Simulation summary

An In atom (bonded to 5 O; 3.48 Å from the defect) at an O vacancy holding one H (charge +1; as H on metal; the missing O was bonded to 4 In; nearest metals In at 2.0 Å, In at 2.3 Å, In at 2.6 Å, In at 2.6 Å and In at 3.5 Å) in amorphous mixed oxide of indium, gallium and zinc in the atomic proportions 4:1:1 was studied in LAK on r2SCAN geometries (remark: such values missed their lab check, which had only other elements; a learned potential made the glass), where its quadrupole coupling C_Q of ¹¹⁵In equals 328 MHz. Within scalar-relativistic r2SCAN, a single gas-phase pair of neutral Ge and Hg atoms (positive sign corresponds to δ+ on Hg, lowest electronic state obtained) is found to have a dipole moment (1.4 Å apart) of 0.37 D, a dipole moment (1.5 Å apart) of 0.64 D, a dipole moment (1.6 Å apart) of 0.86 D, a dipole moment (1.8 Å apart) of 1.19 D, a dipole moment (2 Å apart) of 1.44 D and a dipole moment (2.2 Å apart) of 1.60 D. An O atom (bonded to 3 Al at 1.79 to 1.82 Å; 4.6 Å into the amorphous Al2O3 from the interface) in a stack of In2O3(001) (bixbyite, Ia-3) with an amorphous Al2O3 overlayer was studied in r2SCAN ΔSCF on HSE06 geometries (remark: atoms' shifts narrowly missed their lab check; one small model of the interface; includes this model's interface dipole), where its core-level O 1s binding-energy shift (relative to the mean line inside the bixbyite In2O3) equals 0.74 eV. Ag_i in 4H-silicon carbide (total spin moment of 1 μB in the 0 charge state and 0 μB in the -1 charge state, with a metastable structure in the -1 charge state) was studied in r2SCAN (remark: one charge is never the lowest (negative U)), where its mass-weighted displacement ΔQ between the charge states (0/-1) equals 1.45 amu^½ Å and its largest displacement of an atom between the charge states (0/-1) equals 0.11 Å. Within r2SCAN, P substituting for Ni at the Σ3 (112)[1-10] symmetric tilt grain boundary in NiAl with the CsCl structure (substitutional at the most compressed Ni site, one solute per 0.80 nm²) (remark: not checked against measurements) is found to have a segregation energy from a substitutional site in bulk NiAl (negative if bound) of 0.14 eV. Within r2SCAN+rVV10, Cu(111) covered by one pseudomorphic Ni monolayer (remark: the added element's arrangement is assumed) is found to have a work function of 4.92 eV. atomic O adsorbed on amorphous Si3N4 with 4.3 F and 4.3 NH per nm² (0.86/nm² coverage) was studied in r2SCAN+rVV10 (remark: one small patch, and a learned potential made the glass; the surface is metastable, as it has a lower form; a bond of the surface opens), where its shortest bond from adsorbate O to surface Si equals 1.60 Å. Within r2SCAN, TiSi2 (titanium disilicide) (space group Fddd, No. 70) (C54 structure, b < a < c, uniaxial strain perpendicular to (001), in-plane lattice parameters fixed) (remark: past the first instability in r2SCAN) is found to have a volume change (at 12% tensile strain) of 12.0 %, a volume change (at 15% tensile strain) of 15.0 %, a volume change (at 18% tensile strain) of 18.0 %, a volume change (at 21% tensile strain) of 21.0 %, a volume change (at 24% tensile strain) of 24.0 % and a volume change (at 27% tensile strain) of 27.0 %. The V_In–V_O complex in bixbyite indium sesquioxide (charge 0, spin 1/2, on the In site with 6 O at a mean 2.19 Å, about C1 symmetry, nucleus: In with 6 O at 2.05 to 2.28 Å, 2.28 Å from the atom with the most spin) was studied in r2SCAN on HSE06 geometries (remark: this charge is never the stable one), where its net spin on the atom (in its Voronoi cell) equals -0.005 electrons. Within PBEsol ΔSCF on r2SCAN+rVV10 geometries, a surface Si atom (bonded to 3 Si; 2.7 Å below the adsorbate-free surface's top heavy atom; one of 2 alike) beside intact adsorbed CH2 on silicon (100) surface in the 2×1 reconstruction with one hydrogen atom bonded to each dimer atom (adsorption density 0.85 nm⁻²) (remark: at best metastable, as a reacted form is lower; a bond of the surface opens; less sure, as electrons probably drifted into a level that the hole pulls down) is found to have a core-level Si 2p3/2 binding energy (from the vacuum level of the adsorbate-free surface, calibrated to one measured line) of 103.61 eV and a core-level Si 2p3/2 binding-energy shift (relative to the substrate's own line) of -0.38 eV. Within r2SCAN+rVV10, wurtzite GaN with In on 33.3% of the cation sites ((0001) film at 0% biaxial strain, one quasi-random Ga32In16N48 cell) is found to have a volume per cation site of 25.15 Å³, a c/a ratio of 1.623, a mean internal parameter u of 0.3776 and a mean in-plane stress (positive if tensile) of 0.0 GPa. Within B2GP-PLYP-D3(BJ)//ωB97X-D3(BJ), bond scission in a free IrO2(OH) molecule to form IrO2 and OH (remark: not checked against measurements) is found to have a bond dissociation energy at 0 K of 3.64 eV. Within r2SCAN+rVV10, SiH2I2 adsorbed on W (110), bare (cell footprint 1.13 nm²) (remark: a lower, reacted state exists) is found to have a change in the cell's dipole moment on adsorption (positive if its positive end points outward) of 0.24 e Å, a change in work function on adsorption of -0.38 eV, a zero-point correction to the adsorption energy of -0.04 eV and a harmonic entropy of adsorption (250 °C, 1 bar) of -185 J/(mol K). the gas-phase reaction Cd(OiPr)2 → Cd(OiPr) + OiPr was studied in PBE0-D3(BJ), where its Cd-O distance to the leaving ligand in the reactant equals 1.969 Å, its total Wiberg-Mayer bond order to the leaving ligand equals 0.48, its relaxed force constant of the bond that breaks equals 274 N/m, its Bader charge on the leaving ligand in the reactant equals -0.58 e and its electronic dissociation energy to unrelaxed fragments equals 291 kJ/mol. gaseous HfCp(OH) (name: (cyclopentadienyl)(hydroxo)hafnium) was studied in ωB97M-V//ωB97X-D3(BJ) (remark: spin-contaminated), where its ground-state spin multiplicity equals 1. The reaction [C2H3O2]* + Mo(C6H6)2 → [C2H3O2]Mo(C6H6)* + C6H6 at a full inhibitor layer of acetic acid (bound by AcOH → C2H3O2* + ½ H2; 5.6 per nm²), less one molecule per cell, on clean TiN(100) (lateral cell area 1.78 nm², under 10 Pa of gas) was studied in transition-state theory on r2SCAN+rVV10 (remark: not checked against measurements; a structure isn't fully relaxed; from a constrained structure, not a true saddle; with estimated vibrations), where its log10 of the reaction probability per collision (250 °C) equals -29.0. Within transition-state theory on r2SCAN+rVV10 with RPBE's prefactor, the Mo monomer on Co(0001) with a quarter of the first-layer atoms replaced by W (remark: not checked against measurements; the added element's arrangement is assumed) is found to have a rate per path of hopping in the easiest direction (25 °C) of 3.4e+07 s⁻¹, a rate per path of hopping in the easiest direction (100 °C) of 3.5e+08 s⁻¹, a rate per path of hopping in the easiest direction (250 °C) of 4.8e+09 s⁻¹ and a rate per path of hopping in the easiest direction (400 °C) of 2.1e+10 s⁻¹. Within PBE0-D3(BJ), the gas-phase reaction InMe2(OMe) → InMe2 + OMe is found to have a In-O distance to the leaving ligand in the reactant of 2.006 Å, a total Wiberg-Mayer bond order to the leaving ligand of 0.75, a relaxed force constant of the bond that breaks of 267 N/m, a Bader charge on the leaving ligand in the reactant of -0.69 e and an electronic dissociation energy to unrelaxed fragments of 343 kJ/mol. Within r2SCAN, an O atom (bonded to 1 In and 2 Ga at 1.82 to 2.25 Å) in low-density amorphous InGaZnO4 (5.24 g/cm³) (quenched, defect-free, sample ID 6) (remark: such values missed their lab check; a learned potential made the glass) is found to have a quadrupole coupling C_Q of ¹⁷O of 4.90 MHz and a field-gradient asymmetry η of 0.53. Within HSE06, Mo_In in InN (indium(III) nitride) is found to have a distance from the Mo atom to its nearest neighbour, N (charge +3) of 1.86 Å and a displacement of the Mo atom from the lattice site (charge +3) of 0.01 Å. Within transition-state theory on HSE06-D3(BJ)//r2SCAN+rVV10 with a CCSD(T) cluster correction, the reaction H* + H* → H2(g) (recombinative desorption) with one atom from each of two neighbouring top atoms that aren't dimerised (GeH-H and GeH-H) on H-covered Si(001)-2×1, with its top layer of Ge (cell cross-section 2.36 nm² parallel to the surface) (remark: r2SCAN+rVV10 missed its lab check on barriers; a lower path may exist) is found to have a log10 of the rate constant of crossing the barrier in s⁻¹ (400 °C) of -3.5, a log10 of the rate constant of crossing the barrier in s⁻¹ (600 °C) of 0.6, a log10 of the rate constant of crossing the barrier in s⁻¹ (800 °C) of 3.1 and a log10 of the rate constant of crossing the barrier in s⁻¹ (1000 °C) of 4.9. the reaction IrCl(CO)3(g) + 1/2 H2(g) → Ir(s) + 3 CO(g) + HCl(g) was studied in CCSD(T) with measured sublimation enthalpies, where its reaction enthalpy at 298 K equals 1.29 eV. a substrate-free Hf0.5Zr0.5O2 film 6 cation layers thick, cut parallel to the (110) plane of the tetragonal P42/nmc crystal (indexing cell: 3.6 × 3.6 × 5.2 Å, cation order: alternating Hf/Zr planes, biaxial strain: -1.5%, adsorbates: none) was studied in r2SCAN+rVV10 (remark: not checked against measurements; it may have no barrier to the lower form; only metastable; the k-mesh can miss a band edge), where its ionisation energy (mean of both faces) equals 7.64 eV, its electron affinity (mean of both faces) equals 3.70 eV and its theoretical band gap (counting any surface states) equals 3.94 eV. Within rev-vdW-DF2, AlF2I* ⟶ AlFI* + F* at the Al-terminated (110) facet of γ-phase TiAl (remark: this method missed its lab check) is found to have an activation barrier from the adsorbed reactant of 0.64 eV and an energy of the transition state relative to the gas-phase reactant of -1.64 eV.